{"compound": "cubic Pd7Sb", "space_group": "#225", "method": "MACE-MPA-0 (machine-learned potential)", "longitudinal speed of sound in a polycrystal [km/s]": 4.291, "transverse speed of sound in a polycrystal [km/s]": 1.935, "elastic Debye temperature [K]": 258.0}
{"compound": "Mg2Pd2Al", "space_group": "Immm", "system": "+1% uniaxial strain along [001]", "method": "PBEsol", "remark": "without LO-TO splitting", "top optical phonon [cm⁻¹]": 377}
{"compound": "B1 calcium telluride", "system": "+4.5% equibiaxial strain in (110), other strain components zero", "method": "r2SCAN", "mean distance to the nearest neighbour [Å]": 3.267, "shortest distance from Te to its first shell of neighbours [Å]": 3.267, "longest distance from Te to its first shell of neighbours [Å]": 3.338}
{"compound": "trigonal Sr3STe2", "space_group": "#164", "system": "in the Ba3STe2 lattice", "method": "WC", "calculated smallest direct gap [eV]": 1.834}
{"compound": "V2Ag2C", "space_group": "R-3m", "method": "PET-OMat-S (machine-learned potential)", "energy of formation [eV per atom]": -0.21}
{"compound": "trigonal InGeCrF6", "space_group": "#143", "method": "r2SCAN+rVV10", "remark": "doubtful", "hole mass (harmonic mean over directions) [m_e]": 5.418, "shear modulus (Hill average) [GPa]": 14.12, "Young's modulus (Hill average) [GPa]": 34.46, "largest spin moment on one atom [μB]": 2.513, "Poisson's ratio (Hill average)": 0.220}
{"compound": "orthorhombic LiNO2", "space_group": "#44", "method": "MS-B86bl", "energy of formation [eV per atom]": -0.75, "experiment": "LiNO2 (phase not stated): formation enthalpy = -372.4 kJ/mol (298 K)"}
{"compound": "Mg2SnO4", "space_group": "Pbam", "method": "r2SCAN", "volume [Å³ per atom]": 11.1}